Calculated properties

| Formula | Space group | Case | Method | Result |
|---|---|---|---|---|
| orthorhombic manganese aluminum fluoride (MnAlF₇) | Imma | element: Li | r²SCAN | average binding energy of interstitial Li 4.92 eV; average lithium insertion voltage 4.92 V; volume increase of the Li-filled structure relative to the unfilled host 10.3 %; lithium uptake in atoms per formula unit 1; energy above competing phases after full Li insertion 41 meV per atom |
| monoclinic copper titanium oxide (Cu₄Ti₃O₈) | P2/m | element: Li | r²SCAN | average binding energy of interstitial Li 2.44 eV; average lithium insertion voltage 2.44 V; volume increase of the Li-filled structure relative to the unfilled host -0.1 %; energy above competing phases after full Li insertion 84 meV per atom |
| monoclinic yttrium niobium oxide (YNbO₄) | P2/c | element: Li | SCAN | average binding energy of interstitial Li 0.73 eV; average lithium insertion voltage 0.73 V; volume increase of the Li-filled structure relative to the unfilled host 14.8 % |
| orthorhombic vanadium oxide (V₂O₅) | Pnma | element: Li | r2SCANh | average binding energy of interstitial Li 3.66 eV; average lithium insertion voltage 3.66 V; volume increase of the Li-filled structure relative to the unfilled host 2.2 %; lithium uptake in atoms per formula unit 1; calculated energy gap Eg of the lithium-filled host 1.75 eV |
| Li3NbO4 | C2/m | element: Li | r²SCAN | average binding energy of interstitial Li 0.03 eV; average lithium insertion voltage 0.03 V; volume increase of the Li-filled structure relative to the unfilled host -1.4 %; lithium uptake in atoms per formula unit 1; energy above competing phases after full Li insertion 89 meV per atom |